Relaxed structures from a DFT study of B on Si's site at the C core of the Frank partial of vacancy type in SiC (P63mc)

They can include metastable forms and reference structures, such as a clean host or a free molecule. Learned potentials proposed many of the starting structures, and made any amorphous part.

The defect in the dipole's cell (BC360Si359, net moment 1 μB), relaxed in r2SCAN:
720
Lattice="15.9459 -19.0004 0.0069 16.0182 19.0004 0.1043 0 0 12.3107" pbc="T T T"
Si 19.472 -8.435 0.049
C 21.251 -8.999 0.052
C 14.194 -6.483 0.05
C 19.48 -6.547 0.072
Si 15.979 -5.926 0.069
Si 21.234 -5.867 0.075
C 16.028 -4.058 0.106
C 21.252 -4.001 0.095
C 10.705 -3.727 0.07
Si 17.79 -3.437 0.111
Si 12.513 -3.286 0.105
C 9.009 2.846 0.123
Si 21.249 3.991 0.148
C 10.691 5.601 0.117
Si 7.118 5.742 0.067
C 16.012 5.929 0.124
C 21.277 5.852 0.107
Si 12.46 6.371 0.12
Si 17.771 6.571 0.116
C 7.126 7.65 0.065
C 12.469 8.25 0.097
C 17.769 8.464 0.091
Si 10.66 8.678 0.087
Si 15.992 9.077 0.091
C 10.663 10.56 0.065
C 17.868 -1.564 0.152
C 12.554 -1.449 0.184
Si 16.125 -0.935 0.163
Si 21.356 -0.915 0.152
B 11.044 -0.784 0.19
C 16.129 0.931 0.196
Si 14.393 1.549 0.21
Si 19.54 1.551 0.224
C 14.298 3.409 0.164
C 19.494 3.422 0.158
Si 10.739 3.744 0.154
Si 16.034 4.056 0.155
C 11.078 0.808 0.294
C 21.277 0.916 0.306
Si 9.296 1.005 0.396
Si 6.353 0.235 1.214
C 4.496 -0.357 1.348
C 25.257 0.46 1.345
C 8.007 -3.315 1.396
C 2.628 -2.901 1.442
Si 4.458 -2.308 1.416
Si 0.787 0.324 1.424
C 16.781 -16.752 1.468
C 18.616 -14.2 1.519
C 13.232 -14.036 1.499
Si 15.03 -13.486 1.512
Si 20.405 -13.519 1.547
C 15.041 -11.568 1.542
C 9.731 -11.096 1.517
Si 13.285 -10.819 1.535
C 7.945 -8.384 1.5
Si 11.514 -8.143 1.538
C 6.168 -5.67 1.475
Si 7.977 -5.218 1.457
Si 24.226 -1.105 1.539
C 30.891 -0.306 1.536
Si 27.184 0.532 1.477
C 6.353 2.283 1.476
Si 2.662 2.879 1.468
C 20.4 -11.59 1.574
Si 18.606 -10.996 1.561
C 18.597 -9.096 1.581
C 13.265 -8.928 1.554
C 23.924 -8.751 1.601
Si 16.828 -8.454 1.577
Si 22.118 -8.308 1.596
C 16.843 -6.566 1.604
C 22.117 -6.44 1.611
C 11.519 -6.264 1.556
Si 18.608 -5.936 1.614
Si 13.334 -5.816 1.586
Si 23.864 -5.713 1.601
C 18.644 -4.064 1.643
C 13.388 -3.965 1.629
C 23.843 -3.893 1.598
Si 15.172 -3.411 1.646
Si 20.394 -3.405 1.643
Si 9.833 -2.97 1.571
Si 25.496 -2.978 1.592
C 29.109 -2.934 1.565
C 27.365 2.522 1.561
Si 29.186 3.028 1.574
Si 8.046 3.298 1.626
Si 23.877 3.802 1.577
C 8.03 5.21 1.617
C 23.933 5.648 1.588
Si 25.754 6.006 1.6
Si 9.779 6.092 1.647
Si 20.416 6.51 1.643
C 9.797 7.976 1.629
Si 7.982 8.37 1.606
C 15.123 8.42 1.635
C 20.418 8.393 1.621
Si 23.995 8.727 1.607
Si 13.329 8.939 1.631
Si 18.656 9.078 1.625
C 13.319 10.839 1.608
C 18.642 10.977 1.605
Si 11.51 11.296 1.602
Si 22.204 11.419 1.601
Si 16.858 11.633 1.603
C 11.495 13.212 1.589
C 16.841 13.556 1.582
Si 13.216 14.086 1.58
Si 18.639 14.173 1.574
Si 14.97 16.754 1.553
C 15.251 -1.549 1.688
C 20.488 -1.544 1.684
Si 13.507 -0.912 1.695
Si 18.727 -0.937 1.694
Si 16.959 1.562 1.734
C 11.679 3.301 1.698
C 16.897 3.439 1.698
C 22.093 3.36 1.691
Si 13.41 3.981 1.696
Si 18.642 4.056 1.692
C 13.371 5.835 1.664
C 18.642 5.932 1.659
Si 15.125 6.533 1.659
C 9.966 -1.152 1.759
C 13.575 0.929 1.76
C 18.697 0.928 1.753
Si 11.832 1.48 1.789
Si 22.167 1.515 1.883
C 8.796 -0.127 2.054
C 7.313 -0.577 2.58
Si 24.477 1.276 2.831
Si 7.187 -2.522 2.89
Si 3.564 0.307 2.917
C 14.04 -16.691 3.003
Si 15.871 -16.096 3.012
C 15.912 -14.171 3.046
Si 12.381 -13.294 3.043
Si 8.848 -7.845 3.038
C 8.834 -5.946 3.015
Si 5.314 -4.948 3.005
C 5.348 -3.003 2.964
C 1.718 -0.324 2.953
C 28.058 -0.269 3.039
C 3.586 2.238 2.998
Si 5.404 2.909 3.023
Si 17.711 -13.554 3.061
C 17.716 -11.636 3.093
C 12.383 -11.381 3.07
Si 15.941 -10.966 3.086
Si 21.264 -10.887 3.121
Si 10.637 -10.565 3.059
C 15.933 -9.071 3.108
C 21.252 -8.999 3.129
C 10.6 -8.675 3.07
Si 14.176 -8.359 3.098
Si 19.472 -8.435 3.126
Si 24.798 -8.044 3.141
C 14.192 -6.48 3.124
C 19.48 -6.547 3.15
C 24.799 -6.173 3.139
Si 15.978 -5.925 3.144
Si 10.66 -5.558 3.088
Si 26.52 -5.27 3.134
C 10.706 -3.691 3.134
Si 22.989 -3.318 3.136
C 26.492 -3.34 3.128
Si 28.157 -2.335 3.099
C 23.153 -1.422 3.11
Si 29.958 0.356 3.071
C 24.698 3.094 3.094
Si 26.543 3.327 3.111
C 5.383 4.869 3.078
C 26.601 5.249 3.135
Si 7.118 5.742 3.142
Si 23.075 6.332 3.139
C 7.127 7.649 3.142
C 23.077 8.206 3.145
C 10.663 10.559 3.143
C 21.304 10.849 3.142
C 15.974 10.981 3.146
Si 14.174 11.551 3.142
Si 19.539 11.587 3.14
C 14.147 13.493 3.122
C 19.529 13.508 3.118
Si 15.928 14.187 3.117
C 15.902 16.117 3.095
Si 17.727 16.75 3.083
Si 21.234 -5.867 3.152
C 16.025 -4.055 3.18
C 21.251 -4.001 3.173
Si 17.789 -3.436 3.187
Si 12.546 -3.327 3.177
C 17.863 -1.563 3.225
Si 16.118 -0.935 3.231
Si 21.356 -0.914 3.229
C 8.99 2.863 3.197
C 14.295 3.409 3.242
C 19.494 3.422 3.235
Si 10.741 3.737 3.228
Si 21.249 3.991 3.225
Si 16.033 4.055 3.232
C 10.692 5.597 3.193
C 16.011 5.929 3.202
C 21.276 5.852 3.184
Si 12.46 6.371 3.197
Si 17.771 6.571 3.194
C 12.468 8.25 3.175
C 17.769 8.464 3.169
Si 10.66 8.678 3.165
Si 21.322 8.958 3.155
Si 15.992 9.077 3.169
C 12.69 -1.504 3.265
Si 10.987 -0.864 3.287
C 16.126 0.93 3.273
Si 14.39 1.548 3.286
Si 19.54 1.551 3.302
C 11.049 0.922 3.372
C 21.277 0.916 3.383
Si 9.24 1.035 3.467
Si 6.345 0.24 4.294
C 4.492 -0.356 4.423
C 25.257 0.46 4.423
C 16.781 -16.752 4.545
Si 7.972 -5.225 4.536
C 7.999 -3.321 4.478
C 2.628 -2.901 4.52
Si 4.458 -2.308 4.492
Si 0.787 0.325 4.501
Si 2.662 2.879 4.545
C 18.617 -14.2 4.596
C 13.232 -14.036 4.577
Si 15.03 -13.486 4.589
Si 20.405 -13.518 4.624
C 15.041 -11.567 4.619
C 9.731 -11.096 4.595
Si 18.606 -10.995 4.639
Si 13.285 -10.817 4.612
C 13.265 -8.925 4.631
C 7.945 -8.383 4.577
Si 11.512 -8.14 4.614
C 11.516 -6.256 4.631
C 6.165 -5.673 4.552
C 29.109 -2.934 4.643
Si 24.226 -1.104 4.617
C 30.891 -0.306 4.613
Si 27.184 0.532 4.555
C 6.349 2.284 4.553
C 27.365 2.522 4.639
Si 14.97 16.754 4.631
C 20.4 -11.59 4.651
C 18.597 -9.096 4.658
C 23.924 -8.751 4.678
Si 16.828 -8.454 4.654
Si 22.117 -8.308 4.673
C 16.841 -6.565 4.681
C 22.117 -6.44 4.688
Si 18.607 -5.936 4.691
Si 13.337 -5.825 4.667
Si 23.864 -5.713 4.678
C 18.643 -4.063 4.72
C 13.395 -3.977 4.715
C 23.843 -3.893 4.676
Si 15.179 -3.415 4.727
Si 20.393 -3.405 4.72
Si 9.817 -3.009 4.679
Si 25.496 -2.978 4.67
Si 29.186 3.028 4.651
Si 8.039 3.307 4.709
Si 23.878 3.802 4.655
C 8.03 5.214 4.696
C 23.933 5.648 4.665
C 13.373 5.839 4.742
C 18.642 5.932 4.736
Si 25.754 6.006 4.678
Si 9.78 6.091 4.724
Si 15.127 6.535 4.737
Si 20.415 6.51 4.721
C 9.797 7.976 4.706
Si 7.982 8.37 4.683
C 15.124 8.422 4.712
C 20.418 8.392 4.699
Si 23.995 8.727 4.685
Si 13.329 8.939 4.709
Si 18.656 9.078 4.703
C 13.319 10.839 4.685
C 18.642 10.977 4.683
Si 11.51 11.296 4.679
Si 22.203 11.417 4.678
Si 16.858 11.633 4.681
C 11.495 13.212 4.666
C 16.841 13.556 4.659
Si 13.216 14.086 4.658
Si 18.639 14.173 4.652
C 15.274 -1.552 4.776
C 20.486 -1.544 4.761
Si 13.548 -0.914 4.8
Si 18.725 -0.937 4.77
C 13.57 0.927 4.838
C 18.696 0.927 4.83
Si 16.959 1.561 4.81
C 11.681 3.318 4.785
C 16.897 3.438 4.775
C 22.093 3.36 4.768
Si 13.413 3.988 4.776
Si 18.642 4.055 4.77
C 9.94 -1.175 4.887
Si 11.834 1.504 4.887
Si 22.167 1.514 4.961
C 8.771 -0.093 5.133
C 7.3 -0.566 5.663
Si 24.477 1.276 5.909
C 5.346 -3.002 6.043
Si 7.182 -2.518 5.972
C 1.717 -0.324 6.03
Si 3.562 0.307 5.995
C 14.04 -16.691 6.081
Si 15.872 -16.096 6.09
C 15.912 -14.171 6.123
Si 17.711 -13.555 6.139
Si 12.381 -13.294 6.12
C 12.383 -11.38 6.147
Si 10.637 -10.564 6.137
C 10.601 -8.672 6.147
Si 8.848 -7.846 6.116
C 8.833 -5.947 6.094
Si 5.313 -4.948 6.083
C 28.058 -0.269 6.116
Si 29.958 0.356 6.149
C 3.585 2.238 6.076
Si 5.402 2.91 6.103
C 17.716 -11.636 6.17
Si 15.941 -10.966 6.164
Si 21.264 -10.887 6.199
C 15.934 -9.071 6.186
C 21.251 -8.999 6.207
Si 14.176 -8.361 6.178
Si 19.472 -8.434 6.204
Si 24.798 -8.044 6.218
C 14.193 -6.484 6.205
C 19.479 -6.547 6.227
C 24.799 -6.173 6.216
Si 15.979 -5.927 6.224
Si 21.234 -5.867 6.23
Si 10.661 -5.565 6.172
Si 26.52 -5.27 6.212
C 10.706 -3.699 6.225
Si 22.989 -3.318 6.214
C 26.492 -3.34 6.205
Si 28.157 -2.335 6.177
C 23.152 -1.422 6.188
C 24.698 3.094 6.172
Si 26.543 3.327 6.188
C 5.383 4.87 6.156
C 26.601 5.25 6.212
Si 7.118 5.743 6.222
Si 23.075 6.332 6.216
C 7.127 7.65 6.22
C 23.077 8.207 6.222
C 17.769 8.464 6.246
Si 10.66 8.677 6.243
Si 21.322 8.958 6.233
Si 15.992 9.077 6.247
C 10.662 10.559 6.221
C 21.304 10.849 6.22
C 15.974 10.981 6.224
Si 14.174 11.551 6.22
Si 19.539 11.587 6.218
C 14.147 13.493 6.2
C 19.528 13.508 6.196
Si 15.928 14.187 6.195
C 15.903 16.117 6.172
Si 17.727 16.75 6.16
C 16.028 -4.057 6.261
C 21.251 -4 6.25
Si 17.792 -3.437 6.266
Si 12.548 -3.334 6.26
C 17.871 -1.564 6.307
C 12.691 -1.509 6.346
Si 16.13 -0.935 6.318
Si 21.355 -0.915 6.307
C 8.99 2.864 6.276
C 14.296 3.409 6.32
C 19.493 3.422 6.313
Si 10.739 3.745 6.312
Si 21.249 3.991 6.303
Si 16.034 4.056 6.31
C 10.69 5.602 6.273
C 16.011 5.929 6.28
C 21.276 5.852 6.262
Si 12.46 6.373 6.276
Si 17.771 6.571 6.272
C 12.468 8.251 6.253
Si 10.985 -0.873 6.407
C 16.127 0.93 6.351
Si 14.392 1.55 6.366
Si 19.539 1.55 6.379
C 11.045 0.915 6.455
C 21.276 0.915 6.461
Si 9.233 1.033 6.557
Si 6.342 0.241 7.377
C 4.49 -0.356 7.5
C 25.257 0.46 7.5
C 16.781 -16.752 7.623
C 6.165 -5.672 7.63
Si 7.971 -5.223 7.615
C 7.998 -3.316 7.558
C 2.628 -2.901 7.598
Si 4.457 -2.307 7.572
Si 0.787 0.324 7.579
Si 27.184 0.532 7.633
C 6.348 2.285 7.632
Si 2.662 2.879 7.624
C 18.617 -14.2 7.674
C 13.232 -14.036 7.654
Si 15.03 -13.486 7.667
Si 20.405 -13.519 7.703
C 15.041 -11.568 7.697
C 20.4 -11.59 7.729
C 9.731 -11.095 7.672
Si 18.606 -10.996 7.717
Si 13.285 -10.818 7.691
C 18.597 -9.096 7.736
C 13.265 -8.926 7.71
Si 16.828 -8.454 7.732
C 7.945 -8.383 7.655
Si 11.513 -8.141 7.694
C 11.518 -6.258 7.713
Si 13.338 -5.827 7.748
Si 25.495 -2.978 7.747
C 29.109 -2.934 7.721
Si 24.226 -1.104 7.694
C 30.891 -0.306 7.691
C 27.365 2.522 7.716
Si 29.186 3.028 7.729
Si 23.877 3.802 7.732
C 23.933 5.648 7.743
C 11.495 13.212 7.744
C 16.841 13.556 7.737
Si 13.216 14.086 7.735
Si 18.639 14.174 7.73
Si 14.97 16.754 7.708
C 23.924 -8.751 7.756
Si 22.117 -8.308 7.751
C 16.842 -6.565 7.76
C 22.117 -6.439 7.766
Si 18.607 -5.936 7.77
Si 23.864 -5.713 7.756
C 18.643 -4.063 7.799
C 13.396 -3.979 7.795
C 23.843 -3.893 7.753
Si 15.181 -3.416 7.807
Si 20.393 -3.405 7.798
Si 9.815 -3.011 7.777
C 20.487 -1.544 7.841
Si 8.04 3.305 7.791
C 22.093 3.36 7.846
Si 18.642 4.055 7.847
C 8.03 5.213 7.775
C 13.372 5.839 7.82
C 18.642 5.932 7.814
Si 25.754 6.006 7.755
Si 9.779 6.093 7.804
Si 15.127 6.535 7.815
Si 20.415 6.51 7.799
C 9.797 7.977 7.785
Si 7.982 8.37 7.762
C 15.123 8.422 7.79
C 20.418 8.393 7.777
Si 23.995 8.727 7.763
Si 13.329 8.939 7.787
Si 18.656 9.078 7.781
C 13.319 10.839 7.763
C 18.642 10.977 7.761
Si 11.51 11.296 7.757
Si 22.203 11.418 7.756
Si 16.858 11.633 7.759
C 15.276 -1.552 7.856
Si 13.55 -0.914 7.886
Si 18.727 -0.938 7.852
C 13.572 0.927 7.915
C 18.697 0.927 7.909
Si 16.96 1.561 7.89
C 11.681 3.316 7.864
C 16.897 3.438 7.853
Si 13.413 3.987 7.855
C 9.94 -1.177 8.001
Si 11.834 1.501 7.971
Si 22.167 1.514 8.038
C 8.768 -0.085 8.221
C 7.29 -0.56 8.75
Si 24.477 1.276 8.986
C 5.347 -3.001 9.121
Si 7.184 -2.511 9.054
C 1.718 -0.324 9.109
Si 3.563 0.307 9.074
C 14.04 -16.691 9.158
Si 15.872 -16.097 9.168
C 15.912 -14.172 9.201
Si 17.711 -13.555 9.217
Si 12.381 -13.294 9.198
C 17.716 -11.636 9.248
C 12.383 -11.381 9.225
Si 15.941 -10.967 9.242
Si 10.637 -10.565 9.214
C 10.6 -8.675 9.225
Si 8.848 -7.844 9.194
C 8.835 -5.944 9.172
Si 5.315 -4.946 9.162
C 28.058 -0.269 9.194
Si 29.959 0.356 9.227
C 3.586 2.237 9.154
Si 5.403 2.909 9.182
C 24.698 3.094 9.249
C 5.383 4.869 9.235
Si 17.727 16.75 9.238
Si 21.264 -10.887 9.277
C 15.934 -9.071 9.264
C 21.252 -8.999 9.285
Si 14.176 -8.36 9.257
Si 19.472 -8.435 9.282
Si 24.798 -8.044 9.296
C 14.193 -6.482 9.286
C 19.48 -6.547 9.305
C 24.799 -6.172 9.294
Si 15.979 -5.926 9.303
Si 21.234 -5.867 9.308
Si 10.662 -5.562 9.255
Si 26.52 -5.27 9.29
C 16.026 -4.056 9.342
C 21.251 -4.001 9.328
C 10.71 -3.695 9.313
Si 17.79 -3.437 9.346
Si 12.55 -3.331 9.341
Si 22.989 -3.318 9.291
C 26.492 -3.34 9.283
Si 28.157 -2.334 9.255
C 23.153 -1.422 9.266
Si 26.543 3.327 9.266
C 26.601 5.249 9.29
Si 7.118 5.741 9.302
C 21.277 5.852 9.34
Si 23.075 6.332 9.294
Si 17.771 6.571 9.349
C 7.127 7.649 9.299
C 23.077 8.206 9.3
C 12.468 8.25 9.331
C 17.769 8.464 9.324
Si 10.66 8.678 9.321
Si 21.322 8.959 9.311
Si 15.992 9.077 9.324
C 10.663 10.56 9.298
C 21.305 10.85 9.299
C 15.974 10.981 9.302
Si 14.174 11.551 9.298
Si 19.539 11.588 9.296
C 14.147 13.493 9.278
C 19.529 13.508 9.274
Si 15.928 14.187 9.273
C 15.902 16.117 9.25
C 17.866 -1.564 9.388
C 12.695 -1.507 9.425
Si 16.122 -0.935 9.403
Si 21.356 -0.915 9.385
C 16.128 0.93 9.429
Si 14.392 1.548 9.446
C 8.994 2.86 9.356
C 14.296 3.409 9.397
C 19.494 3.422 9.391
Si 10.741 3.74 9.394
Si 21.249 3.991 9.381
Si 16.034 4.056 9.388
C 10.691 5.599 9.352
C 16.011 5.929 9.357
Si 12.46 6.372 9.354
Si 10.992 -0.876 9.527
C 11.052 0.913 9.538
C 21.277 0.916 9.539
Si 19.54 1.551 9.457
Si 9.243 1.027 9.646
Si 6.349 0.235 10.456
C 8.013 -3.301 10.635
Si 4.457 -2.308 10.65
C 4.493 -0.357 10.58
C 25.257 0.46 10.578
C 16.781 -16.753 10.701
C 13.232 -14.036 10.732
Si 15.03 -13.486 10.745
C 9.731 -11.096 10.75
C 7.946 -8.384 10.732
C 6.171 -5.666 10.707
Si 7.979 -5.213 10.693
C 2.627 -2.901 10.675
Si 0.787 0.324 10.657
Si 27.184 0.532 10.71
C 6.352 2.283 10.711
Si 2.662 2.879 10.701
C 18.616 -14.2 10.752
Si 20.405 -13.519 10.78
C 15.041 -11.568 10.775
C 20.4 -11.59 10.807
Si 18.606 -10.996 10.794
Si 13.285 -10.819 10.768
C 18.597 -9.097 10.814
C 13.265 -8.928 10.787
C 23.924 -8.751 10.834
Si 16.828 -8.455 10.81
Si 22.117 -8.308 10.829
Si 11.514 -8.144 10.77
C 16.843 -6.566 10.837
C 22.117 -6.44 10.843
C 11.519 -6.265 10.789
Si 18.608 -5.936 10.847
Si 13.335 -5.819 10.829
Si 23.864 -5.713 10.834
C 23.843 -3.893 10.831
Si 25.496 -2.978 10.825
C 29.109 -2.934 10.798
Si 24.226 -1.105 10.772
C 30.891 -0.306 10.769
C 27.365 2.522 10.794
Si 29.186 3.028 10.807
Si 23.878 3.802 10.81
C 23.933 5.648 10.821
Si 25.754 6.006 10.833
Si 7.982 8.371 10.839
Si 23.995 8.727 10.84
C 13.319 10.839 10.841
C 18.642 10.977 10.839
Si 11.51 11.296 10.835
Si 22.206 11.421 10.834
Si 16.858 11.633 10.837
C 11.495 13.212 10.822
C 16.841 13.556 10.815
Si 13.216 14.086 10.813
Si 18.639 14.173 10.808
Si 14.97 16.754 10.786
C 18.644 -4.064 10.877
C 13.389 -3.969 10.881
Si 15.173 -3.413 10.888
Si 20.394 -3.405 10.876
Si 9.835 -2.981 10.882
C 15.259 -1.551 10.942
C 20.488 -1.544 10.918
Si 18.728 -0.937 10.929
Si 8.046 3.299 10.872
C 11.682 3.307 10.946
C 16.898 3.439 10.93
C 22.093 3.36 10.924
Si 13.412 3.983 10.933
Si 18.643 4.056 10.925
C 8.031 5.21 10.854
C 13.372 5.836 10.897
C 18.642 5.932 10.892
Si 9.779 6.093 10.881
Si 15.126 6.534 10.892
Si 20.416 6.51 10.876
C 9.797 7.977 10.862
C 15.123 8.421 10.868
C 20.418 8.393 10.854
Si 13.329 8.939 10.865
Si 18.656 9.078 10.858
Si 13.52 -0.914 10.987
C 13.577 0.929 10.991
C 18.698 0.928 10.986
Si 16.96 1.562 10.967
Si 11.834 1.485 11.063
Si 22.167 1.515 11.116
C 10.005 -1.153 11.191
C 8.789 -0.117 11.317
C 7.299 -0.57 11.827
Si 7.183 -2.514 12.13
Si 24.477 1.276 12.064
C 14.039 -16.691 12.236
Si 15.871 -16.097 12.245
C 8.831 -5.951 12.248
Si 5.315 -4.946 12.239
C 5.345 -3.003 12.198
C 1.718 -0.324 12.187
Si 3.565 0.306 12.151
C 3.586 2.237 12.232
C 15.912 -14.172 12.279
Si 17.711 -13.555 12.294
Si 12.381 -13.295 12.276
C 17.716 -11.636 12.326
C 12.383 -11.382 12.302
Si 15.941 -10.967 12.319
Si 10.637 -10.565 12.292
C 15.934 -9.072 12.341
C 10.6 -8.675 12.303
Si 14.176 -8.361 12.333
Si 8.846 -7.846 12.271
Si 10.661 -5.573 12.327
Si 28.157 -2.334 12.332
C 23.154 -1.422 12.344
C 28.058 -0.269 12.272
Si 29.958 0.356 12.305
Si 5.404 2.908 12.258
C 24.698 3.094 12.327
Si 26.543 3.327 12.344
C 5.382 4.869 12.312
C 15.902 16.117 12.328
Si 17.727 16.75 12.316
Si 21.264 -10.887 12.354
Si 24.798 -8.044 12.374
C 24.799 -6.172 12.371
Si 26.52 -5.27 12.367
Si 22.989 -3.318 12.369
C 26.492 -3.34 12.361
C 26.601 5.249 12.368
Si 23.075 6.332 12.372
C 23.077 8.207 12.378
Si 21.322 8.959 12.388
C 21.306 10.851 12.375
C 15.974 10.981 12.38
Si 14.174 11.551 12.375
Si 19.539 11.588 12.373
C 14.147 13.493 12.355
C 19.529 13.508 12.351
Si 15.928 14.187 12.35
